DFT results

## Al(CH3CH(CH2)CH3)Cl2 adsorbed on Al/Sc-terminated Al3Sc(111)
rev-vdW-DF2 results
largest Al-Cl bond length inside the adsorbate: 2.45 angstrom

## Al(N(CH3)2)Cl2 adsorbate on IrAl(110) with mixed Al/Ir termination
rev-vdW-DF2 results
largest Al-Cl bond length inside the adsorbate: 2.31 angstrom